DFT results

Q: What does r²SCAN give for Ba3US7 in Imm2?
A: The calculated density is 4.72 g/cm^3, the energy relative to competing phases is 9 meV per atom and the atomisation energy per atom is 4.82 eV atom⁻¹.

Task: estimate the r²SCAN result for GaNaO2 in Pna21.
Answer: calculated density 3.95 g/cm^3, energy relative to competing phases -118 meV per atom and atomisation energy per atom 4.46 eV atom⁻¹
In experiments on it, the density is 3.91 g/cm³ (β-NaFeO2 type).

Q: What does r²SCAN give for AuRh2La2 in P4/mbm?
A: The calculated density is 10.15 g/cm^3, the energy relative to competing phases is 27 meV per atom, the atomisation energy per atom is 5.21 eV atom⁻¹ and the DOS at the Fermi level is 0.62 per eV per atom.

Task: estimate the r2SCAN+rVV10 result for MnHg2Cs3Cl9 in P-3m1.
Answer: calculated density 4.61 g/cm^3, energy relative to competing phases 5 meV per atom and atomisation energy per atom 2.95 eV atom⁻¹

Q: What does r²SCAN give for Sr4Ge3O10 in I4/mmm?
A: The calculated density is 6.03 g/cm^3, the energy relative to competing phases is 78 meV per atom and the atomisation energy per atom is 5.31 eV atom⁻¹.

Task: estimate the r²SCAN result for Al4InSb5 in I-4.
Answer: calculated density 4.53 g/cm^3, energy relative to competing phases 1 meV per atom and atomisation energy per atom 3.21 eV atom⁻¹

Q: What does r²SCAN give for Zr4NaSe8 in R-3m?
A: The calculated density is 4.75 g/cm^3, the energy relative to competing phases is -8 meV per atom, the atomisation energy per atom is 4.98 eV atom⁻¹ and the DOS at the Fermi level is 0.38 per eV per atom.

Q: What does r2SCAN+D4 give for Tb2GeCl2 in P-3m1?
A: The calculated density is 5.74 g/cm^3 and the energy relative to competing phases is -38 meV per atom.